[r2SCAN+D3(BJ)] Cs6OPo2 [P-3m1]: formation energy from the elements = -1.20 eV atom⁻¹
[HSE06] SrSnF6 [Fm-3m]: formation energy from the elements = -3.22 eV atom⁻¹
[PET-MAD-S 1.6 (machine-learned potential)] ScInGaN3 [P3m1]: formation energy from the elements = -0.75 eV atom⁻¹
[SevenNet-0 (machine-learned potential)] TiPt8 [I4/mmm]: formation energy from the elements = -0.43 eV atom⁻¹
[r2SCAN+rVV10] Hf4PdHg [P4/mmm]: formation energy from the elements = -0.37 eV atom⁻¹
[r2SCAN+D3(BJ)] NaBaBO3 [C2/m]: formation energy from the elements = -2.79 eV atom⁻¹
[PBEsol] Fe3Co4Ga [P4/mmm]: formation energy from the elements = -0.13 eV atom⁻¹
[PET-OMat-S (machine-learned potential)] Ru2Ni3Ag [P4/mmm]: formation energy from the elements = 0.17 eV atom⁻¹
[PBEsol] SrIrNiP2 [I-4m2]: formation energy from the elements = -0.81 eV atom⁻¹
[r2SCAN] In4GaAs2Sb3 [R3m]: formation energy from the elements = -0.27 eV atom⁻¹
[SCAN] LaYRuPd [F-43m]: formation energy from the elements = -0.54 eV atom⁻¹
[PBEsol] LiHfIrPb [F-43m]: formation energy from the elements = -0.49 eV atom⁻¹